wurtzite GaN with Sb on 33.3% of the cation sites, stress-free, one quasi-random Ga32Sb16N48 cell; r2SCAN+rVV10 (remark: not checked against measurements); open-circuit LA velocity along c, vL^D 4.91 km s⁻¹
Lu-substituted wurtzite GaN (33.3% cation-site substitution), (0001)-oriented film at +1% biaxial strain, single Ga32Lu16N48 special quasirandom structure; DFT (LDA) (remark: not checked against measurements); open-circuit LA velocity along c, vL^D 5.60 km s⁻¹
B-substituted wurtzite Al0.67Sc0.33N (8.33% cation-site substitution), (0001)-oriented film at -3% biaxial strain, single Al28Sc16B4N48 special quasirandom structure; DFT-PBEsol (remark: not checked against measurements); open-circuit LA velocity along c, vL^D 8.44 km s⁻¹
wurtzite-type AlN with beryllium substituted on 16.7% and silicon on 16.7% of the cation sites, unstressed, disorder represented by a single Al32Be8Si8N48 quasirandom cell; r2SCAN+rVV10; open-circuit LA velocity along c, vL^D 11.20 km s⁻¹
Cd-substituted wurtzite ZnO (33.3% cation-site substitution), unstressed, disorder represented by a single Zn32Cd16O48 quasirandom cell; DFT-r2SCAN (remark: not checked against measurements); open-circuit LA velocity along c, vL^D 5.62 km s⁻¹
Sr-substituted wurtzite Zn0.67Mg0.33O (4.17% cation-site substitution), unstressed, disorder represented by a single Zn30Mg16Sr2O48 quasirandom cell; r2SCAN+rVV10 (remark: not checked against measurements); open-circuit LA velocity along c, vL^D 6.64 km s⁻¹
wurtzite AlN with Mg on 8.33% of the cation sites and Hf on 8.33% of the cation sites, (0001) film at +3% biaxial strain, one quasi-random Al40Mg4Hf4N48 cell; DFT-PBEsol (remark: not checked against measurements); open-circuit LA velocity along c, vL^D 8.18 km s⁻¹
La-substituted wurtzite Al0.67Sc0.33N (8.33% cation-site substitution), unstressed, disorder represented by a single Al28Sc16La4N48 quasirandom cell; DFT-HSE06; open-circuit LA velocity along c, vL^D 8.17 km s⁻¹
wurtzite AlN with Mg on 12.5% of the cation sites and Sn on 12.5% of the cation sites, stress-free, one quasi-random Al36Mg6Sn6N48 cell; DFT-HSE06; open-circuit LA velocity along c, vL^D 9.44 km s⁻¹
wurtzite-type AlN with beryllium substituted on 25% and titanium on 25% of the cation sites, unstressed, disorder represented by a single Al24Be12Ti12N48 quasirandom cell; DFT (LDA) (remark: linear only in small strains); open-circuit LA velocity along c, vL^D 8.59 km s⁻¹
wurtzite-type AlN with lithium substituted on 12.5% and hafnium on 25% of the cation sites, unstressed, disorder represented by a single Al30Hf12Li6N48 quasirandom cell; r2SCAN+rVV10; open-circuit LA velocity along c, vL^D 6.52 km s⁻¹
B4-type GaN with 41.7% of its cation sites occupied by Sc, columnar dopant ordering along the c axis, variable-cell relaxation to zero stress, Ga28Sc20N48 supercell; r2SCAN+rVV10 (remark: not checked against measurements); open-circuit LA velocity along c, vL^D 7.11 km s⁻¹
La-substituted wurtzite AlN (25% cation-site substitution), unstressed, disorder represented by a single Al36La12N48 quasirandom cell; DFT-PBEsol; open-circuit LA velocity along c, vL^D 7.65 km s⁻¹
wurtzite Al0.83Sc0.17N with Ga on 16.7% of the cation sites, stress-free, one quasi-random Al32Sc8Ga8N48 cell; DFT-PBEsol; open-circuit LA velocity along c, vL^D 8.99 km s⁻¹
wurtzite Al0.67Sc0.33N with Ca on 4.17% of the cation sites and Ti on 4.17% of the cation sites, stress-free, one quasi-random Al28Sc16Ti2Ca2N48 cell; DFT-r2SCAN; open-circuit LA velocity along c, vL^D 8.52 km s⁻¹
Gd-substituted wurtzite GaN (16.7% cation-site substitution), (0001)-oriented film at -3% biaxial strain, single Ga40Gd8N48 special quasirandom structure; DFT (LDA) (remark: not checked against measurements); open-circuit LA velocity along c, vL^D 7.02 km s⁻¹
wurtzite GaN with Ca on 16.7% of the cation sites and Ti on 16.7% of the cation sites, (0001) film at +2% biaxial strain, one quasi-random Ga32Ca8Ti8N48 cell; DFT (LDA) (remark: not checked against measurements); open-circuit LA velocity along c, vL^D 6.75 km s⁻¹
wurtzite-phase GaN, (0001) film, equibiaxial strain 0% (tensile positive); DFT (LDA) (remark: not checked against measurements); open-circuit LA velocity along c, vL^D 8.13 km s⁻¹
wurtzite-type ZnO with lithium substituted on 16.7% and scandium on 16.7% of the cation sites, unstressed, disorder represented by a single Zn32Li8Sc8O48 quasirandom cell; r2SCAN+rVV10 (remark: not checked against measurements); open-circuit LA velocity along c, vL^D 5.96 km s⁻¹
wurtzite Zn0.67Mg0.33O with Zr on 4.17% of the cation sites and compensating vacancies on 4.17% of the cation sites, stress-free, one quasi-random Zn28Mg16Zr2O48 cell; r2SCAN+rVV10 (remark: not checked against measurements); open-circuit LA velocity along c, vL^D 5.65 km s⁻¹
wurtzite Al0.67Sc0.33N co-doped with Hf on 4.17% of cation sites and C on 4.17% of anion sites, unstressed, disorder represented by a single Al30Sc16Hf2C2N46 quasirandom cell; r2SCAN+rVV10; open-circuit LA velocity along c, vL^D 8.20 km s⁻¹
Al-substituted wurtzite Ga0.75Sc0.25N (8.33% cation-site substitution), unstressed, disorder represented by a single Ga32Sc12Al4N48 quasirandom cell; r2SCAN+rVV10 (remark: not checked against measurements); open-circuit LA velocity along c, vL^D 7.50 km s⁻¹
Sc-substituted wurtzite AlN (33.3% cation-site substitution), (0001)-oriented film at 0% biaxial strain, single Al32Sc16N48 special quasirandom structure; DFT (LDA) (remark: not checked against measurements); open-circuit LA velocity along c, vL^D 8.54 km s⁻¹
wurtzite-type AlN with calcium substituted on 12.5% and silicon on 12.5% of the cation sites, unstressed, disorder represented by a single Al36Ca6Si6N48 quasirandom cell; DFT-r2SCAN; open-circuit LA velocity along c, vL^D 10.23 km s⁻¹